Computed values

When AuMo2S4Br (Cmm2) is calculated with r2SCAN+rVV10, the heat of formation is -0.74 eV atom⁻¹.
When Au6SeS3 (P2) is calculated with r2SCAN+D4, the heat of formation is -0.05 eV atom⁻¹.